{"compound": "Sn6MgZnO8", "space_group": "P1", "method": "LDA+U", "harmonic mean of the directional hole effective masses [m0]": 1.014, "E_mix (ref. Sn3ZnO4 and Sn3MgO4, both P-1) [meV per atom]": -0.539}
{"compound": "In2Al3P2As3", "space_group": "R3m", "method": "GGA-PBEsol", "harmonic mean of the directional hole effective masses [m0]": 0.218, "Hill shear modulus [GPa]": 35.49, "Young's modulus (Voigt–Reuss–Hill average) [GPa]": 91.10, "single-crystal elastic constant C11 [GPa]": 124.2, "single-crystal elastic constant C12 [GPa]": 46.33}
{"compound": "Al3PAs2", "space_group": "P3m1", "method": "r²SCAN", "harmonic mean of the directional hole effective masses [m0]": 0.300, "Hill shear modulus [GPa]": 47.11, "Young's modulus (Voigt–Reuss–Hill average) [GPa]": 118.2, "single-crystal elastic constant C11 [GPa]": 152.3, "single-crystal elastic constant C12 [GPa]": 49.46}
{"compound": "ordered WS1.5Se0.5", "space_group": "Cm, no. 8", "system": "ultrathin sheet, 2 ML", "method": "DFT-LDA", "harmonic mean of the directional hole effective masses [m0]": 0.954}
{"compound": "tetragonal barium tetrafluorostannate", "system": "ultrathin sheet, 2 ML", "method": "PBE+D3(BJ)", "harmonic mean of the directional hole effective masses [m0]": 1.766}
{"compound": "Cd2CaC3N6", "space_group": "C2/m, no. 12", "method": "GGA-PBEsol", "harmonic mean of the directional hole effective masses [m0]": 1.349, "Hill shear modulus [GPa]": 22.00, "Young's modulus (Voigt–Reuss–Hill average) [GPa]": 60.97, "highest zone-center phonon frequency of the computed cell [cm⁻¹]": 2060, "E_mix (ref. CaCN2 and CdCN2, both R-3m) [meV per atom]": -0.690, "VRH Poisson's ratio": 0.386}
{"compound": "TiZrPbSnO6", "space_group": "Pmm2, no. 25", "method": "DFT-LDA", "harmonic mean of the directional hole effective masses [m0]": 0.483}
{"compound": "Zr2LaKO6", "space_group": "I-42m, no. 121", "method": "AM05", "harmonic mean of the directional hole effective masses [m0]": 1.302}
{"compound": "Mo3W2S3Se7", "space_group": "Cm, no. 8", "method": "r²SCAN+D3(BJ)", "harmonic mean of the directional hole effective masses [m0]": 0.824}
{"compound": "Na3CuO2", "space_group": "R-3c", "method": "PBEsol+U", "remark": "doubtful", "harmonic mean of the directional hole effective masses [m0]": 2.916}
{"compound": "In3Al5P4As4", "space_group": "P1, no. 1", "method": "SCAN", "harmonic mean of the directional hole effective masses [m0]": 0.270}
{"compound": "MgZn3SnSiO8", "space_group": "R3m", "method": "r²SCAN", "remark": "doubtful", "harmonic mean of the directional hole effective masses [m0]": 1.362}
{"compound": "SnPtSSe3", "space_group": "Pm", "system": "sheet, 4 layers", "method": "PBE+D3(BJ)", "remark": "doubtful: the gap is so narrow that the bands may be inverted", "harmonic mean of the directional hole effective masses [m0]": 0.575}
{"compound": "Sc5InY2N8", "space_group": "Pm", "method": "r²SCAN", "harmonic mean of the directional hole effective masses [m0]": 0.478, "E_mix (ref. Sc3YN4 and In3YN4, both P21/m) [meV per atom]": 12.93}
{"compound": "Zn3MgSi4N8", "space_group": "P1, no. 1", "method": "BLYP", "harmonic mean of the directional hole effective masses [m0]": 1.221, "E_mix (ref. ZnSiN2 and MgSiN2, both Pna21) [meV per atom]": -1.916}
{"compound": "Ga2Al4NP2As3", "space_group": "Cm, no. 8", "method": "r²SCAN+D3(BJ)", "harmonic mean of the directional hole effective masses [m0]": 0.282}
{"compound": "Cd2MgSe2S", "space_group": "P2_1, no. 4", "method": "r²SCAN", "harmonic mean of the directional hole effective masses [m0]": 0.449, "E_mix (ref. Cd3Se2S and Mg3Se2S, both Cmc21) [meV per atom]": 4.217}
{"compound": "ordered In1.5Al0.5O3", "space_group": "R3, no. 146", "method": "GGA-PBEsol", "remark": "doubtful", "harmonic mean of the directional hole effective masses [m0]": 2.633}
{"compound": "Cd2InSbS4Br2", "space_group": "Cm", "method": "GGA-PBEsol", "harmonic mean of the directional hole effective masses [m0]": 0.755}
{"compound": "YLuLa2O6", "space_group": "Pm, no. 6", "method": "r²SCAN", "remark": "doubtful", "harmonic mean of the directional hole effective masses [m0]": 4.375}
{"compound": "Sn2HfGeO8", "space_group": "P2/m, no. 10", "method": "GGA-PBE", "harmonic mean of the directional hole effective masses [m0]": 1.772}
{"compound": "Sn2SiGeO8", "space_group": "Immm, no. 71", "method": "GGA-PBE", "harmonic mean of the directional hole effective masses [m0]": 1.534, "Hill shear modulus [GPa]": 104.2, "Young's modulus (Voigt–Reuss–Hill average) [GPa]": 264.4, "highest zone-center phonon frequency of the computed cell [cm⁻¹]": 805.6, "VRH Poisson's ratio": 0.269, "polycrystalline P-wave velocity [km s⁻¹]": 7.390}
{"compound": "ScInGaAlS6", "space_group": "Cm", "method": "GGA-PBEsol", "harmonic mean of the directional hole effective masses [m0]": 0.584}
{"compound": "Cu3InSc2O6", "space_group": "C2/m, no. 12", "method": "DFT-LDA", "remark": "doubtful", "harmonic mean of the directional hole effective masses [m0]": 2.845}